DFT results

With ωB97X-D3(BJ), we obtain for the SiHCl3 + PH3 → PH2SiCl3 + H2 TS (protolysis, gas phase) (on the singlet potential energy surface) a Si-H distance (breaking bond) of 1.78 Å, a Si-H Mayer bond order (breaking bond) of 0.46, a H-P distance (breaking bond) of 1.56 Å, a H-P Mayer bond order (breaking bond) of 0.65, a Si-P distance (forming bond) of 2.27 Å and a Si-P Mayer bond order (forming bond) of 0.96.